Calculated properties

ZrTaNb$_{2}$N$_{4}$ [P$\bar{6}$m2]
functional: LDA
remark: doubtful: it includes the strain energy of another functional's geometry
formation energy per atom: -1.7 eV/atom

A15 Mo$_{3}$Ge
functional: BLYP
formation energy per atom: 0.0 eV/atom
experimental value: formation enthalpy -21 kJ/mol